PtSb(10-11)/TiGe2(010) was studied in r2SCAN+rVV10, where its work of separation (WoS) equals 2.24 J m⁻², its smallest cross-interface atomic separation equals 2.46 Å and its contact potential difference Φ(PtSb) − Φ(TiGe2) equals 0.333 eV.
Within r2SCAN, the In/ZnSe(110) metal-semiconductor junction is found to have an interface energy E_int of -0.0869 J m⁻².